First-principles data

Compound  Space group  Case  measured  Theory  Remark  Result
Ba3Bi2O5Se  P4/mmm  on the lattice of Ba3In2O5Se  -  SevenNet-0 (machine-learned potential)  -  lowest zone-center optical phonon frequency (negative if imaginary) -157.4 cm^-1
AgCd2InO4  #121  -  -  PBEsol  -  B0 101 GPa
ZrWMo  #107  -  -  MACE-MPA-0 (machine-learned potential)  without LO-TO splitting  top zone-centre optical mode 212 cm^-1
Ca3Pd2  Immm  -  -  PBEsol  -  B0 46 GPa
LiZnAsO4  #82  -  -  PBEsol  -  lowest zone-center optical phonon frequency (negative if imaginary) 157.4 cm^-1; average high-frequency dielectric constant 3.080; orientation-averaged phonon thermal conductivity at 300 K 8.280 W/(m·K); 300 K lattice thermal conductivity (LTC) transverse to the c axis 6.992 W/(m·K); c-axis κ_lat at 300 K 10.85 W/(m·K); mean κ_lat of the monoisotopic crystal at T = 300 K 8.379 W/(m·K)
Zr5TaAu2  #115  -  -  PBEsol  -  lowest zone-center optical phonon frequency (negative if imaginary) 87.53 cm^-1
Ge5SSe3Te  #160  -  -  GW (G0W0@r2SCAN)  -  calculated minimum direct band gap 0.714 eV
Ti2PtNiGe2  #160  +1% axial strain in the [0001] direction  -  DD-r2SCANH  -  calculated minimum direct band gap 1.553 eV
Ti2WC2Si  P63mc  -  -  r2SCAN  -  ρ 7.743 g/cm3; average nearest-neighbor distance ⟨dNN⟩ 2.201 Å; a 3.077 Å; lattice constant c 17.35 Å; average distance from the W site to its 3 nearest neighbors 2.119 Å
Ge  #136  -  Ge (Fd-3m): shear modulus 55.7 GPa (isotropic average), Young's modulus 132 GPa, microindentation hardness 800 kgf/mm² (single crystal); Ge (cubic, Fd-3m): Poisson's ratio 0.278  PBEsol  -  arithmetic mean of the Voigt and Reuss shear moduli 34.48 GPa; Hill Young's modulus EH 86.21 GPa; E − E(diamond structure) 98.30 meV/atom; polycrystalline Poisson's ratio ν (Hill average) 0.250; empirically predicted hardness HV 5.207 GPa
ZrSeTe  #12  -1.6% axial strain in the [100] direction  -  r2SCAN+rVV10  -  volume 28.3 Å³ per atom
InB2P2Sb  #156  -  -  HSE06  doubtful: it includes the strain energy of another functional's geometry  ΔHf 0.19 eV/atom
PtSBr2  #11  +2% biaxial strain parallel to (100)  -  LDA  -  energy relative to the unstrained structure 3.160 meV/atom; half-trace of the in-plane stress tensor (compression negative) 1.113 GPa
BaZnO2  #63  P = 8 GPa  -  B3LYP  doubtful: differences from other cells or methods may come from unequal k-meshes, smearings or other settings  lowest zone-center optical phonon frequency (negative if imaginary) 88.93 cm^-1
Ag2CaSiSSe3  #8  -  -  PET-OMat-S (machine-learned potential)  -  B0 41 GPa
LiAg2Al3O6  #12  -  -  r2SCAN  -  lowest zone-center optical phonon frequency (negative if imaginary) 101.9 cm^-1; average high-frequency dielectric constant 4.214; mean long-wavelength refractive index 2.053
Nb3Mo3AlSn  #146  -  -  r2SCAN  -  ΔHf -0.21 eV/atom
Ga2Sb2SeSTe4  #10  -  -  r2SCAN+D3(BJ)  -  average distance from the Ga site to its 6 nearest neighbors 2.833 Å
Fe4AsP  #74  -  -  PBEsol+SOC  not the ground state  net spin moment 1.04 μB/atom
Sr2SnPbSi  #6  -  -  BEEF-vdW  -  ΔHf -0.36 eV/atom
ZrCo2P2  P-3m1  +3% uniaxial strain along [11-20], other dimensions held  -  r2SCAN  -  average nearest-neighbor distance ⟨dNN⟩ 2.285 Å; shortest bond length from Co to its first coordination sphere 2.186 Å; maximum first-shell bond length around cobalt 2.206 Å
TiNi2  #227  -  -  PBEsol  -  DOS within ~0.4 eV of EF 1.335 states/eV per atom; highest phonon frequency at q = 0 for the cell used in the calculation 420.2 cm^-1
Rb4SSe  #123  -  -  r2SCAN+D4  -  volume 40.8 Å³ per atom
MnCu4In  #216  +3% axial strain in the [110] direction  -  HSE06  -  calculated bandgap 0.00 eV